Simulation summary

Calculations on Rb₄Ta₂S₁₁ (Pca2₁, #29) with r2SCAN+rVV10 yield a formation energy from the elements of -1.11 eV per atom.
Calculations on Ca₂IrPtSn₄ (Amm2, #38) with r2SCAN yield an imaginary part of the dielectric constant due to interband transitions at 3 eV of 14 and an imaginary part of the dielectric constant due to interband transitions at 5 eV of 7.9.
With r2SCAN, we obtain for TaRh (P4/mmm, #123) a density of states at the Fermi level with spin-orbit coupling of 0.71 per eV per atom and an atomisation energy per atom including spin-orbit effects of 6.89 eV per atom.
With r2SCAN+rVV10, we obtain for CaIn₂Te₄ (I4/m, #87) an energy spacing of the two uppermost valence bands of 0.00 eV.
With r2SCAN, we obtain for Y₂VRu₃ (P6₃/mmc, #194) an intensity reflection coefficient at 450 nm of 62 %, an intensity reflection coefficient at 550 nm of 60 %, an intensity reflection coefficient at 633 nm of 62 % and an intensity reflection coefficient at 650 nm of 62 %.
Calculations on La3IrS2 (Immm) with r2SCAN+rVV10 yield a bulk modulus K of 78 GPa.
With r2SCAN+SOC, we obtain for Ba₂Mn₂Sb₂O (P6₃/mmc, #194) a magnetocrystalline anisotropy constant of 0.32 MJ/m³ and a MAE of 0.19 meV per magnetic atom.
With r2SCAN shifted to the HSE06 gap, we obtain for Ce2CdN2Se2 (P42/nmc) a calculated absorption onset energy minus bandgap of 0.02 eV, a direct absorption onset at α = 10 μm⁻¹ of 2.28 eV, an absorption coefficient at 589 nm from direct transitions of 4.9 per μm and a maximum theoretical PV efficiency for a 0.5-micrometer-thick absorber (direct absorption only) of 24.0 %.
Calculations on In2VF6 (P21/c) with r2SCAN+U yield an energy separation to the next valence band of the same spin of 0.03 eV.
With r2SCAN, we obtain for Zr6FeS2 (Pnnm) a formation energy from the elements of -0.85 eV per atom.
With r2SCAN, we obtain for YbZn₂P₂ (P3̄m1, #164) an imaginary part of the dielectric constant due to interband transitions at 0.5 eV of 12, an imaginary part of the dielectric constant due to interband transitions at 0.75 eV of 7.2, an imaginary part of the dielectric constant due to interband transitions at 1 eV of 6.3, an imaginary part of the dielectric constant due to interband transitions at 1.25 eV of 5.2, an imaginary part of the dielectric constant due to interband transitions at 1.5 eV of 4.4 and an imaginary part of the dielectric constant due to interband transitions at 2 eV of 4.7.
Calculations on EuPS3 (P21/c) with r2SCAN yield an onset of opposite-spin states below the top of the valence band of 2.50 eV and an opposite-spin conduction band edge above the CBM of 0.11 eV.
Calculations on ScRhGa5 (P4/mmm) with r2SCAN yield an intraband plasma frequency of 5.26 eV, a root mean square (RMS) electron velocity on the Fermi surface of 8.12 ×10⁵ m/s, a ρ·λ of 14.9 ×10⁻¹⁶ Ω m², a lowest plasma frequency ωp of 4.48 eV, a largest principal plasma frequency of 5.61 eV and a ρλ product along the best axis of 13.3 ×10⁻¹⁶ Ω m².
Calculations on PrPdSn (P6̄2m, #189) with r2SCAN yield a small-sphere absorption in water over the 400–700 nm range of 12 μm²/μm³ and a small-sphere absorption in water over the 700–1350 nm range of 3.8 μm²/μm³.
With r2SCAN+SOC, we obtain for Zr6Nb2O17 (C2) an energy separation of the spin-split valence bands of 0.00 meV and a conduction band spin-splitting energy of 13 meV.
Calculations on Sr₆Pd₂Cu (C2/m, #12) with r2SCAN+rVV10 yield a Pd-site Vzz of -0.68 ×10²¹ V/m², a palladium electric field gradient (EFG) asymmetry parameter of 0.38, a magnitude of CQ(Pd) of 10.9 MHz, a position of the highest-frequency peak in the palladium NQR spectrum of 3.17 MHz, a Cu-site Vzz of 0.53 ×10²¹ V/m² and a copper electric field gradient (EFG) asymmetry parameter of 0.18.
Calculations on LiTlCe₂Br₈ (P2/m, #10) with r2SCAN+U yield a net spin moment of 0.00 μB/atom.
With r2SCAN, we obtain for Li₃Ce₃MnSe₈ (R3̄m, #166) a net spin moment of 0.40 μB/atom.
Calculations on Ca₄Pt₄Si₃ (C2/c, #15) with r2SCAN yield a density of states at the Fermi level of 0.25 per eV per atom.
With r2SCAN+rVV10, we obtain for La₄GeBiSe₂ (P2/m, #10) (remark: metallic, and in good metals electrons carry most of the heat) a K/G of 1.74, a longitudinal sound velocity of 4.09 km s⁻¹, a transverse speed of sound of 2.33 km s⁻¹, an average sound speed v_avg of 2.59 km s⁻¹, a Debye temperature θD of 246 K and a theoretical minimum κL of 0.49 W m⁻¹ K⁻¹.
Calculations on C₆H₁₀CuN₈O₆ (P1̄, #2) with r2SCAN+rVV10 shifted to the HSE06 gap yield a refractive index in the long-wavelength limit of 1.67, a high-frequency dielectric constant of 2.80, a RI at 589 nm of 1.69, a birefringence Δn at long wavelengths of 0.308, a birefringence Δn at 589 nm of 0.323 and a Vd of 48.
Calculations on Ba2AgCuSe2F2 (P-4m2) with r2SCAN yield a calculated density of 6.19 g/cm³.
Calculations on CsHIF (Cm, #8) with r2SCAN+rVV10 yield a hole effective mass mh* at 12° from [001] of 1.8 mₑ, a hole effective mass at 12° from the normal to the bc plane of 4.5 mₑ and a b-axis hole mass mh,b of 4.7 mₑ.
Calculations on MgTiAl2 (P4/mmm) with r2SCAN yield a small-sphere absorption in water over the 400–700 nm range of 13 μm²/μm³ and a small-sphere absorption in water over the 700–1350 nm range of 5.4 μm²/μm³.